First-principles data

We ran RPBE on rescaled r²SCAN geometries on a self-supporting film (orientation (100), thickness 0.73 nm) of osmium monosilicide (space group Pm$\bar{3}$m, #221) (5-atomic-layer slab with two Si-terminated surfaces) (remark: this method missed its lab check on elements' work functions) and found that its work function is 4.95 eV.
When a self-supporting film (orientation (0001), thickness 2.23 nm) of rhenium (space group P6$_3$/mmc, #194) (10-layer slab) is calculated with r2SCAN (remark: this method missed its lab check on elements' work functions), the work function is 4.92 eV.
We ran rev-vdW-DF2 on O overlayer of adatoms on Al-terminated Ni$_2$Al$_3$(10$\bar{1}$1) (cell cross-section 1.21 nm^2) (remark: the surface itself rearranges; lies above a mixture of thinner and denser layers in rev-vdW-DF2) and found that its work function Φ at 8.3 nm⁻² is 4.25 eV, its average net Bader charge on each adsorbate at 8.3 nm^-2 is -1.73 e, its work function Φ at 10.8 nm⁻² is 4.93 eV and its average net Bader charge on each adsorbate at 10.8 nm^-2 is -1.70 e.
We ran RPBE on rescaled r²SCAN geometries on a self-supporting film (orientation (0001), thickness 0.65 nm) of osmium (space group P6$_3$/mmc, #194) (3 atomic layers thick, top surface covered by an ordered fluorine overlayer at 7.7 atoms nm⁻²) (remark: this method missed its lab check on elements' work functions) and found that its WF (avg. of top and bottom faces) is 6.01 eV.
We ran RPBE on rescaled r²SCAN geometries on an unsupported nanowire of diameter 2.05 nm with its axis along [100], made of niobium metal (space group Im$\bar{3}$m, #229) (periodic cell containing 60 atoms) (remark: this method missed its lab check on elements' work functions) and found that its work function is 3.82 eV.
We ran RPBE on rescaled r²SCAN geometries on a self-supporting film (orientation (10$\bar{1}$0), thickness 1.17 nm) of ruthenium metal (space group P6$_3$/mmc, #194) (ordered fluorine adlayer of 8.7 atoms per nm² on top of a slab of 10 atomic layers, each face cut at a plane of ruthenium 0.78 Å above the next plane) (remark: this method missed its lab check on elements' work functions) and found that its WF (avg. of top and bottom faces) is 5.44 eV.
When an unsupported nanowire of diameter 0.97 nm with its axis along [0001], made of Pt$_2$Al$_3$ (space group P$\bar{3}$m1, #164) (Al$_{14}$Pt$_{10}$ per period, 24 atoms in total) is calculated with PBEsol on rescaled r²SCAN geometries (remark: this method missed its lab check on elements' work functions), the work function is 4.65 eV.
We ran rev-vdW-DF2 on an adlayer of cod on Al/Cu-terminated θ-CuAl2(101) (1.88 nm² cell, cod: 1,5-cyclooctadiene) (remark: lies above a mixture of thinner and denser layers in rev-vdW-DF2) and found that its work function Φ at 1.1 nm⁻² is 4.30 eV, its average net Bader charge on each adsorbate at 1.1 nm^-2 is -0.73 e, its work function Φ at 2.7 nm⁻² is 4.07 eV and its average net Bader charge on each adsorbate at 2.7 nm^-2 is -0.76 e.
We ran rev-vdW-DF2//r²SCAN+rVV10 on H-covered ZrN(100) at a coverage of 4.8 H atoms/nm², starting from the clean surface (0.84 nm^2 surface supercell) (remark: a rebuilt layer, which a real surface needn't reach) and found that its work function is 3.98 eV and its work function change upon surface modification is 1.25 eV.
We ran r²SCAN+rVV10 on initially bare Pd(100), after adsorbing 13.2 Cl per nm² (1.21 nm² cell) (remark: a rebuilt layer, which a real surface needn't reach; its electronic state is in doubt; r2SCAN+rVV10's magnetism here may be an artefact; this method missed its lab check on level shifts) and found that its work function is 6.08 eV and its work function change upon surface modification is 0.94 eV.
When an adlayer of PtCp on Pt(111) (1.69 nm² cell) is calculated with rev-vdW-DF2, the work function Φ at 5.3 nm⁻² is 4.47 eV and the average net Bader charge on each adsorbate at 5.3 nm^-2 is 0.03 e.
We ran rev-vdW-DF2//r²SCAN+rVV10 on S-adsorbed Ag(111) (θ = 10.4 S/nm², initially adsorbate-free surface) (0.86 nm^2 surface supercell) (remark: a rebuilt layer, which a real surface needn't reach; r2SCAN+rVV10 missed its lab check on level shifts) and found that its work function is 5.29 eV and its work function change upon surface modification is 0.55 eV.